* a-InGaZnO₄ model prepared by cooling at 3 K/ps, O atom (bonded to 3 In and 1 Zn at 2.11 to 2.17 Å), defect-free, quenched sample 3: r²SCAN (remark: such values missed their lab check; a learned potential made the glass) oxygen-17 quadrupolar coupling C_Q 3.52 MHz, electric field gradient asymmetry parameter 0.38